| crystal | space group | case | lab value | theory | remark | result |
|---|---|---|---|---|---|---|
| BiLiO₃ | C2/m, monoclinic | - | BiLiO3 (Pccn): optical gap = 1.7 eV (diffuse reflectance) | HSE | - | theoretical bandgap 2.52 eV |
| Nb₂WO₁₂Se₂ | C2, monoclinic | - | - | HSE06+D3 | - | theoretical smallest direct gap 4.83 eV; crystal density 5.01 g/cc; E_hull (compound itself excluded from the hull) 28 meV per atom |
| Ce₂CsN₃ | P3̄m1, trigonal | (0001) slab, alternate slab termination | - | r²SCAN+rVV10 | may be polar | surface energy γ 1.29 J/m² |
| crystal of InP with magnesium doping of 10^17.05 per cm³, thermally annealed at 600 °C following 800 °C growth at anion share 0.7 under hydrogen at 10^−4 bar | - | - | - | HSE (33% exact exchange) defect calculations | - | acceptor ionization energy 0.0331 eV |